Simulation summary

crystal; symmetry; case; method; remark; result
Ca₃Ag₂Zn; Cmmm, No. 65; (100) slab, 10.2 Å thick film; DFT (PBEsol); doubtful; density of states within about 0.2 eV of the Fermi energy 0.820 states/eV per atom
PbSnSSe; Cm, No. 8; P_Se center (next to 2 Pb and 3 Sn), 1/6 substitution; r2SCAN+rVV10; -; "unit-cell parameter a 14.45 angstrom; unit-cell edge length b 4.099 angstrom; length of lattice vector c 8.704 angstrom; ⟨d⟩ from the doped site to its 5 NNs 2.842 angstrom; atomic volume change ΔΩ/Ω_0 -1.756 %"
HfVMn₄; F-43m, No. 216; neutral v_V center, 24 atoms per supercell; PBEsol+DMFT; -; "maximum long-time d-shell magnetic moment in the paramagnetic phase 1.228 μB; maximum instantaneous local moment of a d shell 2.396 μB"
Cd4ZnS3Se2; Cm; (010) surface, 8.2 Å film; BEEF-vdW; doubtful: it includes the strain energy of another functional's geometry; E_surf 0.3 J m⁻²
stannite Cu₂HgSnSe₄; -; Ru_Cu center, 1/8 substitution; SevenNet-l3i5 (machine-learned potential); -; ΔE_sub 1.5 eV
In₂Ga₂PAs₃; Amm2, No. 38; Ti_In center, 1/8 substitution; DFT (PBEsol); -; "net μ_spin per cell 0.926 μB; highest spin magnetic moment among all atomic sites 0.664 μB"
strontium hexafluorogermanate; R-3, No. 148; neutral V_F center, 32 atoms per supercell; DFT (r2SCAN); -; maximum change in position of a host atom 0.683 angstrom
barium disilicide; P6/mmm, No. 191; Fe_Si center, 1/24 substitution; DFT (r2SCAN); -; "density of states within about 0.4 eV of the Fermi energy 0.451 states/eV per atom; near-E_F spin polarization -3.37 %; net μ_spin per cell 2.033 μB; highest spin magnetic moment among all atomic sites 2.452 μB"
Zr2Co3Si5; C2/c; Ge substituting for Si (site 1 of 3), 1 in 20; hybrid DFT (HSE06); -; ΔE_sub 0.7 eV
Sr₂AgBi; Fm-3m, No. 225; (110) slab, 8.4 Å thick film; PBEsol+D3(BJ); -; E_surf 1.0 J m⁻²
BaLaPd₂Ga₂; P-3m1, No. 164; -; MACE-MPA-0 (machine-learned potential); -; "Hill shear modulus 16.96 GPa; E_VRH 46.05 GPa; elastic stiffness constant C11 83.83 GPa; elastic stiffness constant C12 53.63 GPa; elastic stiffness constant C13 42.01 GPa; elastic stiffness constant C33 58.49 GPa"
V₂CS; R-3m, No. 166; -; DFT (r2SCAN); -; "density of states within about 0.2 eV of the Fermi energy 0.633 states/eV per atom; ⟨v_F⟩ 2.912 10⁵ m/s; Hill shear modulus 113.2 GPa; E_VRH 284.1 GPa; elastic stiffness constant C11 322.0 GPa; elastic stiffness constant C12 68.16 GPa"
MnAu₂Zn; -; (110) surface slab, thickness ~9 Å, Pd replacing the outermost Au atoms; DFT (r2SCAN); -; WF 4.5 eV
Pd₂Te; I4/mmm, No. 139; (001) slab, 8.2 Å thick film; r2SCAN+rVV10; -; E_surf 1.3 J m⁻²
Sr3CaPd4P4; Pmm2; -; DFT-LDA; doubtful: it includes the strain energy of another functional's geometry; mixing enthalpy with respect to Pmc21 CaPdP and Pmc21 SrPdP 8.313 meV atom⁻¹
SrCa₈Sb₆; R-3, No. 148; -; DD-RSH-CAM; -; "theoretical largest energy gap near the Fermi level 1.720 eV; theoretical electronic gap between occupied and empty levels 1.720 eV"
NbWSi₃C₅; P3m1, No. 156; neutral Cuᵢ center, 40 atoms per supercell; DFT (r2SCAN); doubtful: the cells may differ in a second way, such as a distortion that only some of them made, so their differences needn't come from the stated change; maximum change in position of a host atom 1.493 angstrom
CsRbCa2As2; P4mm; -; PBEsol+D3(BJ); -; electron effective mass m* 0.24 m_0
YScAs; P4/nmm, No. 129; (001) slab, 15.5 Å thick film; DFT (PBEsol); -; WF 2.7 eV
Sn4Se3S5; -; sheet; DFT (PBEsol); doubtful; electron affinity χ 5.3 eV
Sc₃HfC₂S₂; P3m1, No. 156; Te_S center (next to 3 Hf and 3 Sc), 1/8 substitution; DFT (r2SCAN); -; density of states within about 0.4 eV of the Fermi energy 0.270 states/eV per atom
SrCa₅Zn₄; P4/mmm, No. 123; -; DFT (r2SCAN); -; ΔE_f -0.2 eV/atom
normal spinel nickel aluminate; -; Ge_Al center, 1/16 substitution; DFT (r2SCAN); doubtful: the cells may be in different spin or electronic states, so their differences needn't come from the stated change; atomic volume change ΔΩ/Ω_0 1.239 %
Zr₃MoZn₂; Cmmm, No. 65; -; DFT (PBEsol); -; "isotropic aggregate V_S 2.312 km/s; elastic-constant Debye temperature T_D 295.6 K"